crystal & symmetry & system & theory & result \\
\hline
rock-salt BaTe & Fm-3m & uniaxial strain ε = -0.75% along [110] & PBEsol & computed smallest direct gap 1.750 eV \\
InAuPdSn & P3m1 & - & PBE & volume 22 Å³/atom \\